DFT results

[MACE-MPA-0 (machine-learned potential)] HfCaSrGeO₆ in F-43m (remark: doubtful: the cell and its end members may not have kept one structure): mixing enthalpy with respect to Fm-3m Sr₂HfGeO₆ and Fm-3m Ca₂HfGeO₆ = 1.054 meV atom⁻¹